Calculated properties

When an I substitutional on Cl (I_Cl) in ThNCl (space group P4/nmm) (1 in every 16 substituted) is calculated with r²SCAN, the cell length a is 4.093 angstrom, the c-axis length is 7.124 angstrom, the doped-site bond distance d_avg, averaged over the 13 nearest neighbours is 3.417 angstrom and the relative change in volume per atom is 1.836 %.
We ran HISS on a slab model of the (001) surface of Ba2CuP2O8 (around 13 Å in thickness) (remark: not the ground state) and found that its highest spin moment of any atom is 0.795 Bohr magnetons.
We ran GGA-PBEsol on AgTeF6 (space group P-31c) and found that its mean density of states in a window of roughly ±0.4 eV centred on EF is 0.193 states/eV per atom.
We ran SCAN on a neutral Se-on-S antisite (Se_S) (site 1 of 2) in Pb6S2Se3Te (space group P3m1) (36-atom simulation cell, with respect to the elemental phases) (remark: doubtful: it includes the strain energy of another functional's geometry) and found that its formation energy E_f is 0.01 eV.
We ran HSE on a neutral interstitial H atom (H_i) in NbCo4Au (space group F-43m) (24-atom simulation cell, with respect to the elemental phases) (remark: doubtful: it includes the strain energy of another functional's geometry) and found that its formation energy E_f is -0.08 eV.
We ran HSE on the (11-20) surface of Fe2Co3Pd3 (space group P3m1) (5.3 Å film) and found that its electron work function is 4.51 eV.
When ScHfZrZn3 (space group I4/mmm) is calculated with HSE, the mean density of states in a window of roughly ±0.4 eV centred on EF is 0.483 states/eV per atom and the formation energy referenced to the P4/mmm phases of ScZr2Zn3 and ScHf2Zn3 is -0.417 meV atom⁻¹.
We ran LDA on the (100) surface of AgAs2 (space group P21/c) (11.7 Å film) and found that its ionisation energy is 4.50 eV.
When a (101) film of LaOBr (about 14 Å thick, with Bi for the outermost La) is calculated with GGA-PBEsol, the ionisation energy is 5.48 eV.
We ran HSE06@PBE on a (110)-oriented alpha-cristobalite AlPO4 surface (5.1 Å thick film) and found that its ionisation energy is 9.77 eV.
When TiTaMoRh (space group F-43m) is calculated with GGA-PBEsol, the bulk elastic modulus is 232 GPa.
When tetragonal SnTiO3 (space group P4mm) is calculated with r²SCAN, the G_Hill is 39.02 GPa, the Hill Young's modulus EH is 100.1 GPa, the C11 is 196.9 GPa, the C12 is 90.72 GPa, the C13 is 56.20 GPa and the C33 is 58.64 GPa.
When a (100)-oriented CaMg2Cu4 surface (space group I4/mcm) (7.7 Å thick film) is calculated with GGA-PBEsol (remark: doubtful), the mean density of states in a window of roughly ±0.2 eV centred on EF is 0.353 states/eV per atom.
We ran r²SCAN on a neutral C interstitial (C_i) in ZrTaC2 (space group C2/m) (32-atom simulation cell, with respect to the elemental phases) (remark: doubtful: it includes the strain energy of another functional's geometry) and found that its formation energy E_f is 4.54 eV.
When a (001)-oriented Au6Cu5 surface (space group Immm) (5.9 Å thick film) is calculated with r²SCAN (remark: doubtful), the electron work function is 4.96 eV.
When a (111) film of YSn3 (about 11 Å thick, with Pd for the outermost Sn) is calculated with GGA-PBEsol (remark: doubtful), the mean density of states in a window of roughly ±0.2 eV centred on EF is 0.331 states/eV per atom.